First-principles data

At the r2SCAN level, Mg on Zr's site next to Y on Zr's site in monoclinic ZrO2 (P21/c) (in its lowest form at each charge) (remark: not checked against measurements) shows a lowest principal elastic dipole moment at charge -1 and E_F = E_v (positive sign: defect expands the lattice) of -0.4 eV, an elastic dipole tensor, middle principal component, q = -1, E_F at VBM, positive if the defect expands the lattice of 5.5 eV and a maximum principal elastic dipole, charge -1, E_F − E_VBM = 0 (positive for expansion) of 16.4 eV.
At the r2SCAN level, interstitial oxygen paired with gallium incorporated on the aluminum sublattice (O_i–Ga_Al) in alpha-Al2O3 (ground-state structure at each charge state q) (remark: not checked against measurements) shows a lowest principal elastic dipole moment at charge -2 and E_F = E_v (positive sign: defect expands the lattice) of 5.9 eV, an elastic dipole tensor, middle principal component, q = -2, E_F at VBM, positive if the defect expands the lattice of 30.3 eV and a maximum principal elastic dipole, charge -2, E_F − E_VBM = 0 (positive for expansion) of 32.4 eV.
According to r2SCAN, titanium incorporated on the silicon sublattice paired with magnesium incorporated on the silicon sublattice (Ti_Si–Mg_Si) in 4H-SiC (ground-state structure at each charge state q) (remark: not checked against measurements) has a lowest principal elastic dipole moment at charge -1 and E_F = E_v (positive sign: defect expands the lattice) of 12.9 eV, an elastic dipole tensor, middle principal component, q = -1, E_F at VBM, positive if the defect expands the lattice of 19.8 eV and a maximum principal elastic dipole, charge -1, E_F − E_VBM = 0 (positive for expansion) of 21.9 eV.